Simulation summary

[r2SCAN + SOC] InSnSe3 (space group P-1), holes (remark: The undoped crystal's own electrons and holes change the coefficient by 10 μV/K or more up to 10²¹ per cm³ at 300 K, up to 10²¹ at 600 K and up to 10²¹ at 900 K, and the second set's often at heavier doping and lower temperature too. Those values, of which some even have their sign reversed, hang on the overlap, and on giving electrons and holes the same relaxation time. r2SCAN can close a real gap. HSE06 gives these bands no gap): thermoelectric power (TEP) at 300 K with doping of 1e+18 per cubic centimetre = 0 uV/K, thermoelectric power (TEP) at 300 K with doping of 1e+19 per cubic centimetre = 0 uV/K, thermoelectric power (TEP) at 300 K with doping of 1e+20 per cubic centimetre = 0 uV/K, thermoelectric power (TEP) at 300 K with doping of 1e+21 per cubic centimetre = -2 uV/K
[r2SCAN + SOC] Sr2AuN (space group Cmcm), electrons (remark: The undoped crystal's own electrons and holes change the coefficient by 10 μV/K or more up to 10²⁰ per cm³ at 300 K, up to 10²⁰ at 600 K and up to 10²⁰ at 900 K, and the second set's often at heavier doping and lower temperature too. Those values hang on the gap, and on giving electrons and holes the same relaxation time. r2SCAN can close a real gap. HSE06 gives these bands a gap of 0.05 eV): thermoelectric power (TEP) at 900 K with doping of 1e+18 per cubic centimetre = -50 uV/K, thermoelectric power (TEP) at 900 K with doping of 1e+19 per cubic centimetre = -51 uV/K, thermoelectric power (TEP) at 900 K with doping of 1e+20 per cubic centimetre = -64 uV/K, thermoelectric power (TEP) at 900 K with doping of 1e+21 per cubic centimetre = -60 uV/K
[r2SCAN] Tb(HCO2)3 (space group R3m) (remark: signs depend on the cell's orientation): ionic contribution to the electro-optic coefficient r22 = -1.43 pm/V, ionic contribution to the electro-optic coefficient r51 = -1.51 pm/V, ionic contribution to the electro-optic coefficient r33 = 0.77 pm/V, ionic contribution to the electro-optic coefficient r13 = -0.76 pm/V
[r2SCAN+rVV10] K3BAs2 (space group C2/c): K RMS displacement per axis at 298 K = 0.175 angstrom, B RMS displacement per axis at 298 K = 0.136 angstrom, As RMS displacement per axis at 298 K = 0.159 angstrom
[r2SCAN] MgCu2-type HfMo2: intrinsic resistivity at 300 K = 12 μΩ cm
[r2SCAN] FeSi (space group #221): dNN(Fe–Si) = 2.36 angstrom
[r2SCAN+U] spinel MnFe2O4: directionally averaged linear thermal expansion coefficient αL at 100 K = 1.5 ppm/°C, directionally averaged linear thermal expansion coefficient αL at 200 K = 4.7 ppm/°C, directionally averaged linear thermal expansion coefficient αL at 300 K = 6.4 ppm/°C, directionally averaged linear thermal expansion coefficient αL at 400 K = 7.2 ppm/°C, directionally averaged linear thermal expansion coefficient αL at 500 K = 7.6 ppm/°C, directionally averaged linear thermal expansion coefficient αL at 700 K = 8.0 ppm/°C [measured: linear thermal expansion coefficient 12.5 10⁻⁶/K (spinel, mean value)]
[r2SCAN] Ba2PdHfO6 (space group #225): single-axis r.m.s. amplitude of vibration of O at 0 K = 5.7 pm, single-axis r.m.s. amplitude of vibration of O at 300 K = 8.0 pm, single-axis r.m.s. amplitude of vibration of Pd at 0 K = 2.7 pm, single-axis r.m.s. amplitude of vibration of Pd at 300 K = 4.5 pm, single-axis r.m.s. amplitude of vibration of Ba at 0 K = 3.4 pm, single-axis r.m.s. amplitude of vibration of Ba at 300 K = 7.1 pm
[r2SCAN + SOC] Ag2TiTeO6 (space group #146) (remark: The undoped crystal's own electrons and holes change the coefficient by 10 μV/K or more up to 10¹⁸ per cm³ at 900 K, and the second set's often at heavier doping and lower temperature too. Those values hang on the gap, and on giving electrons and holes the same relaxation time. r2SCAN usually makes a gap too narrow. HSE06 gives these bands a gap of 2.41 eV): Seebeck tensor component Saa at 900 K without doping = -678 uV/K, intrinsic c-axis thermopower at 900 K = 14 uV/K
[r2SCAN + SOC] Sr3Hf2TiO9 (space group #164), electron carriers: thermoelectric power (TEP) at 900 K with doping of 1e+18 per cubic centimetre = -763 uV/K, thermoelectric power (TEP) at 900 K with doping of 1e+19 per cubic centimetre = -565 uV/K, thermoelectric power (TEP) at 900 K with doping of 1e+20 per cubic centimetre = -368 uV/K, thermoelectric power (TEP) at 900 K with doping of 1e+21 per cubic centimetre = -180 uV/K
[r2SCAN] GeSi (space group #187), at a temperature of 300 K: κ_lat = 82 W/m·K, isotope-pure lattice thermal conductivity (LTC) = 98 W/m·K, lattice thermal conductivity of a polycrystal with 100 nm grains = 20 W/m·K, thermal diffusivity of the lattice = 49 mm²/s, CV = 1.67 MJ/(m³ K), heat-capacity-weighted anharmonic linewidth-to-frequency ratio in percent = 0.35
[r2SCAN] stillwellite-type PrGeBO5 (space group #144), at a temperature of 300 K: κ_lat = 3.6 W/m·K, isotope-pure lattice thermal conductivity (LTC) = 3.6 W/m·K, lattice thermal conductivity of a polycrystal with 100 nm grains = 2.7 W/m·K, thermal diffusivity of the lattice = 1.6 mm²/s, CV = 2.29 MJ/(m³ K), heat-capacity-weighted anharmonic linewidth-to-frequency ratio in percent = 2.0